Computed values

At the DFT-r2SCAN level, La5Ga2 in C2/c shows an electronic DOS in a window of about ±0.4 eV centered on the Fermi energy of 1.130 states/eV per atom.

At the BEEF-vdW level, BaAuZn2Ge in I4mm, tetragonal shows an electronic DOS in a window of about ±0.4 eV centered on the Fermi energy of 0.399 states/eV per atom.

According to r²SCAN+SOC, Hf substituting for Zr (14-fold site) in Zr3GeN in Cmcm (1 in 18) has an electronic DOS in a window of about ±0.4 eV centered on the Fermi energy of 0.427 states/eV per atom.

According to DFT (LDA), ZrV3N4 in Pm-3m, cubic has an electronic DOS in a window of about ±0.4 eV centered on the Fermi energy of 0.841 states/eV per atom.

According to MGGAC, PdCrO4 in I41md, tetragonal has an electronic DOS in a window of about ±0.4 eV centered on the Fermi energy of 0.252 states/eV per atom, a spin polarization near the Fermi level of 97.64 % and a largest local spin magnetic moment μ_spin of 2.173 μ_B.

According to DFT-HSE06, neutral antisite manganese on the hafnium sublattice (14-fold site) in Hf6MnAs2 in P31m, trigonal (calculated in a cell of 27 atoms) has an electronic DOS in a window of about ±0.4 eV centered on the Fermi energy of 0.422 states/eV per atom, a spin polarization near the Fermi level of 4.53 %, a total spin magnetic moment of the cell of 12.19 μ_B and a largest local spin magnetic moment μ_spin of 3.828 μ_B.

At the DFT-r2SCAN level, Mo9NiSi6 in C2, monoclinic shows an electronic DOS in a window of about ±0.4 eV centered on the Fermi energy of 0.572 states/eV per atom.

According to DFT-HSE06, chromium-site tungsten (8-fold site) in Mo4Cr3 in I4/mmm, tetragonal (site fraction 1/15) has an electronic DOS in a window of about ±0.4 eV centered on the Fermi energy of 0.499 states/eV per atom.

At the MS2 level, NiCu3Al6 in P3m1 shows an electronic DOS in a window of about ±0.4 eV centered on the Fermi energy of 0.246 states/eV per atom.

According to DFT-r2SCAN, Sc3CoAl3Sn2 in P31m, trigonal has an electronic DOS in a window of about ±0.4 eV centered on the Fermi energy of 0.417 states/eV per atom.

According to DFT-r2SCAN, titanium-site rhenium in cubic TiC (6.25% Re-doped) has an electronic DOS in a window of about ±0.4 eV centered on the Fermi energy of 0.254 states/eV per atom.

According to r²SCAN-L, carbon-site fluorine (site 1 of 3) in Ti3MoC3N in R3m, rhombohedral (site fraction 1/12) has an electronic DOS in a window of about ±0.4 eV centered on the Fermi energy of 0.371 states/eV per atom.

At the WC level, Pd9CuIn2 in P4/mmm shows an electronic DOS in a window of about ±0.4 eV centered on the Fermi energy of 0.837 states/eV per atom.

According to r²SCAN+D3(BJ), Ta substituting for Cu in TiCu2Al in Fm-3m (1 in 16) has an electronic DOS in a window of about ±0.4 eV centered on the Fermi energy of 0.445 states/eV per atom.

According to DFT-HSE06, a neutral nitrogen vacancy defect (next to 3 Ta, 1 Ti and 2 Zr) in ZrTiTa2N4 in Pmm2, orthorhombic (calculated in a cell of 32 atoms) has an electronic DOS in a window of about ±0.4 eV centered on the Fermi energy of 0.280 states/eV per atom.

According to optPBE-vdW, a neutral ruthenium vacancy defect (site 1 of 3) in Ti3Ta2NbRu6 in I4mm, tetragonal (calculated in a cell of 24 atoms) has an electronic DOS in a window of about ±0.4 eV centered on the Fermi energy of 0.830 states/eV per atom.

At the DFT-r2SCAN level, Ti4C3N in Pm-3m, cubic shows an electronic DOS in a window of about ±0.4 eV centered on the Fermi energy of 0.231 states/eV per atom.

According to OFR2, Zr3PdCu2Al3 in P31m has an electronic DOS in a window of about ±0.4 eV centered on the Fermi energy of 0.550 states/eV per atom.

According to DFT-PBEsol, a neutral Fe-on-P antisite (site 1 of 4) in Fe3CoP4 in Pm (32-atom cell) has an electronic DOS in a window of about ±0.4 eV centered on the Fermi energy of 0.601 states/eV per atom, a spin polarization near the Fermi level of -12.66 %, a total spin magnetic moment of the cell of 6.366 μ_B and a largest local spin magnetic moment μ_spin of 2.765 μ_B.

At the r²SCAN-L level, a neutral Pd interstitial in Pt4PdS8 in R-3m (26-atom cell) shows an electronic DOS in a window of about ±0.4 eV centered on the Fermi energy of 0.351 states/eV per atom.

At the WC level, ZrNbVGe6 in P2, monoclinic shows an electronic DOS in a window of about ±0.4 eV centered on the Fermi energy of 0.365 states/eV per atom.

According to DFT-HSE06, a neutral H interstitial in V6IrAl in Pm-3 (32-atom cell) has an electronic DOS in a window of about ±0.4 eV centered on the Fermi energy of 0.614 states/eV per atom.

According to HISS, Sr2MnReSi2 in P-4m2 has an electronic DOS in a window of about ±0.4 eV centered on the Fermi energy of 0.426 states/eV per atom, a spin polarization near the Fermi level of 6.71 % and a largest local spin magnetic moment μ_spin of 3.975 μ_B.

According to r²SCAN+SOC, aluminum-site lead in Cu4Al in P213, cubic (25% Pb-doped) has an electronic DOS in a window of about ±0.4 eV centered on the Fermi energy of 0.223 states/eV per atom.

At the r²SCAN+rVV10+SOC level, Ba2MgSbO6 in Fm-3m, cubic shows an electronic DOS in a window of about ±0.4 eV centered on the Fermi energy of 0.658 states/eV per atom.

At the SOGGA11 level, a neutral zirconium vacancy defect (next to 2 Ge and 2 Si) in Zr3GeSi in C2/m, monoclinic (calculated in a cell of 30 atoms) shows an electronic DOS in a window of about ±0.4 eV centered on the Fermi energy of 0.694 states/eV per atom.

According to MVS, a neutral C interstitial in VIrRh2 in P4/mmm (32-atom cell) has an electronic DOS in a window of about ±0.4 eV centered on the Fermi energy of 0.697 states/eV per atom.

According to DFT-PBEsol, Pd substituting for Ni in Y12Ni6Sn in Im-3 (1 in 12) has an electronic DOS in a window of about ±0.4 eV centered on the Fermi energy of 0.835 states/eV per atom.

At the DFT-HSE06 level, silicon-site indium (site 7 of 10) in SnGe3Si10 in R3m, rhombohedral (site fraction 1/30) shows an electronic DOS in a window of about ±0.4 eV centered on the Fermi energy of 0.091 states/eV per atom.

At the GFN1-xTB (tight binding) level, selenium-site arsenic (site 2 of 4) in TiMo3Se8 in P-6m2, hexagonal (site fraction 1/24) shows an electronic DOS in a window of about ±0.4 eV centered on the Fermi energy of 0.446 states/eV per atom.

At the DFT-PBEsol level, Ba5Cd6 in P-6m2, hexagonal shows an electronic DOS in a window of about ±0.4 eV centered on the Fermi energy of 0.876 states/eV per atom.

At the DFT-PBEsol level, a neutral Al-on-Zn antisite in NbZn2Al in P4/mmm (32-atom cell) shows an electronic DOS in a window of about ±0.4 eV centered on the Fermi energy of 0.243 states/eV per atom.